Calculated properties

| compound | system | functional | local spin population from Voronoi analysis [electrons] |
|---|---|---|---|
| 4H-SiC | Cl(C)-Ga(Si), 4H polytype, charge -1, spin 1/2, on the hexagonal site of C and the hexagonal site of Si, about C1 symmetry, nucleus: Si with 4 C at 1.88 to 1.89 Å and 1 Si at 2.64 Å, 2.64 Å from the atom with the most spin | r2SCAN on HSE06 geometries | 0.054 |